First-principles data

crystal  functional  remark  bond dissociation energy at 0 K [eV]
the gas-phase dissociation MnOCl → MnCl + O  ωB97M-V//ωB97X-D3(BJ)  not checked against measurements; spin-contaminated  4.04